Q: What does DD-PBE0 on HSE06 geometries give for a V_{Hf} center in baddeleyite-type hafnia (defect charge +1, electron spin 1/2, point symmetry ~C1) (remark: a lower, rearranged state exists; the state is in doubt)?
A: The total net spin on hafnium atoms is -0.03 electrons and the total net spin on oxygen atoms is 1.02 electrons.

Task: estimate the hybrid DFT (HSE06) result for La on Zr's site in HfZrO4 in Pc (polar orthorhombic phase, Hf and Zr in alternate (001) planes, charge +1, spin 1, about C1 symmetry) (remark: a lower, rearranged state exists; the defect's images may have set the spin's place).
Answer: total net spin on hafnium atoms -0.02 electrons, total net spin on lanthanum atoms 0.04 electrons, total net spin on oxygen atoms 2.02 electrons and total net spin on zirconium atoms -0.05 electrons

Q: What does hybrid DFT (HSE06) give for a V_{Si} center in hafnon (hafnium orthosilicate) (q = -2, S = 1, approximate C2 symmetry) (remark: this charge is never the stable one)?
A: The total net spin on hafnium atoms is -0.02 electrons, the total net spin on oxygen atoms is 2.00 electrons and the total net spin on silicon atoms is 0.02 electrons.